Calculated properties

[transition-state theory on RPBE with r2SCAN+rVV10's prefactor] single Ti adatom at a close-packed step on vicinal Pt(100) (remark: the same calculation in r2SCAN+rVV10 missed its lab check on barriers; the adatom is metastable, as it's lower once it enters or rearranges the surface): rate per path of descending the step by a hop (25 °C) = 2.4e-12 s⁻¹, rate per path of descending the step by a hop (100 °C) = 1.7e-07 s⁻¹, rate per path of descending the step by a hop (250 °C) = 0.060 s⁻¹, rate per path of descending the step by a hop (400 °C) = 71 s⁻¹
[B3LYP-D4/C-PCM] TS1 for Ge-Si cleavage of GeH₂F-SiH₃ (SiGe cluster model) by aqueous F⁻, 3 further explicit waters, etchant at 1 mol/L, direct path with no adduct; at this point: Ge-F forms, Ge-O forms and Ge-Si breaks: Ge-Si distance (bond to the leaving group) = 3.283 Å, magnitude of the imaginary frequency = 90 cm-1
[PBEsol ΔSCF on HSE06 geometries] a-HfO₂ on a-In₃GaZn₂O₈, Ga atom (bonded to 4 O at 1.80 to 1.93 Å; 3.7 Å from the defect's centre; 0.9 Å into the amorphous HfO2 from the interface) at N on O's site with added H (charge +6; 1.2 Å into the amorphous In3GaZn2O8 from the interface) in a stack (remark: atoms' shifts narrowly missed their lab check; one small model of the interface; includes a wider rearrangement of the stack; atoms move off their sites): core-level Ga 2p binding-energy shift (relative to the same atom without the defect) = 0.96 eV, initial-state part of the Ga 2p shift (relative to the same atom without the defect) = 1.02 eV, final-state (screening) part of the Ga 2p shift (relative to the same atom without the defect) = -0.06 eV
[r2SCAN on HSE06 geometries] hexagonal La2O3 in P-3m1, Si on La's site next to Y on La's site, charge 0, spin 1/2, about Cs symmetry, nucleus: O with 1 Y at 2.19 Å and 3 La at 2.35 to 2.43 Å, 2.19 Å from the atom with the most spin, mean of 2 alike (remark: this charge is never the stable one; in a test radical the isotropic part was over 25% off the all-electron value): isotropic ¹⁷O hyperfine coupling a = -6.61 MHz, axial ¹⁷O hyperfine coupling b (A∥ = a + 2b) = -4.84 MHz
[a collision-limit estimate on PBE0-D3(BJ)] gas-phase reaction Ta(SiH3)Cl4 → TaCl4 + SiH3 (remark: not checked against measurements): log10 of an upper bound on the high-pressure rate constant in s⁻¹ (200 °C) = -2.1, log10 of an upper bound on the high-pressure rate constant in s⁻¹ (300 °C) = 1.4
[harmonic transition-state theory on RPBE//rev-vdW-DF2] the reaction SiI4* → SiI3* + I* on Co/Si-terminated CoSi2(110) (remark: the reactant is unbound in this method, so this means little): log10 of the forward rate constant in s⁻¹ (200 °C) = 11.6, log10 of the forward rate constant in s⁻¹ (300 °C) = 11.8, log10 of the forward rate constant in s⁻¹ (400 °C) = 11.9
[PBEsol ΔSCF on r2SCAN+rVV10 geometries] bare Ta(110) slab, Mo atom (bonded to 5 Cl, and to 4 Ta of the surface) of intact adsorbed MoCl5, surface coverage 0.81 nm⁻² (remark: its lab check passed, but had no case like this; its calibration, in a metal, may not carry over; at best metastable, as a reacted form is lower; less sure for a transition metal in a compound): core-level Mo 3d5/2 binding energy (from the Fermi level, calibrated to one measured line) = 227.67 eV
[HSE06 (partly with r2SCAN force constants) + T-matrix] aluminium nitride, Moᵢ defect, neutral charge state (remark: not checked against measurements; from a small supercell, whose images affect the defect strongly): lowest resonant phonon-scattering frequency (sharp or broad, from the scattering phase shifts) = 6.8 THz
[HSE06] monoclinic hafnium(IV) oxide in P2₁/c, #14, Y(Hf)–Hᵢ pair, ground-state structure at each charge state q (remark: the supercell may bias an open shell's anisotropy; not checked against measurements): transition level above the valence band top at a hydrostatic volume change of -1.5% (+1/0) = 0.296 eV, transition level above the valence band top at a hydrostatic volume change of +1.5% (+1/0) = 0.305 eV, transition level above the valence band top at -2% biaxial strain in the (001) plane (+1/0) = 0.316 eV, transition level above the valence band top at +2% biaxial strain in the (001) plane (+1/0) = 0.326 eV, transition level above the valence band top at -1% strain under uniaxial stress along [100] (+1/0) = 0.303 eV, transition level above the valence band top at +1% strain under uniaxial stress along [100] (+1/0) = 0.281 eV
[rev-vdW-DF2] reaction Al(C₂H₅)₃* → Al(C₂H₅)₂* + C₂H₅* on Al/Ir-terminated IrAl(110) precovered with 2.9 CH₂CHCH₂ per nm², supercell area of 1.02 nm² (remark: this method missed its lab check on clean surfaces' barriers; the barrier may be too high, as the path starts above the reactants' lowest state; the layer rearranges into a higher form than its reference, and a lower one may exist; no saddle was found on the path): energy of the proposed path's top relative to the gas-phase reactant = 0.02 eV
[PBEsol] bare copper (111) substrate, band of the rock of CH3 bonded to N (the 2nd highest in wavenumber of 3 such; one mode per cell) at the reacting site after the step SiMe3(NMe2) → SiMe3* + NMe2*, 0.9 nm² surface cell (remark: such values missed their lab check in r2SCAN+rVV10; the product may have lower forms): harmonic wavenumber = 1078 cm-1
[r2SCAN molecular dynamics] bare Si(100), with buckled dimers (p(2×2)), one impact of a neutral 5 eV F atom, incident along the normal, aimed at a point 0.1 Å from the highest Si atom, on a line that passes 0.10 Å from Si at the top and 1.82 Å from Si 1.4 Å below the top, slab at 0 K, depths below the host's highest atom, negative above it (remark: one trajectory, not a mean): distance from the projectile to its nearest atom (at 1.2 fs) = 3.32 Å, distance from the projectile to its nearest atom (at 9.1 fs) = 2.68 Å, distance from the projectile to its nearest atom (at 16.4 fs) = 2.02 Å, distance from the projectile to its nearest atom (at 22.9 fs) = 1.35 Å, distance from the projectile to its nearest atom (at 26.1 fs) = 1.19 Å, distance from the projectile to its nearest atom (at 51.6 fs) = 3.18 Å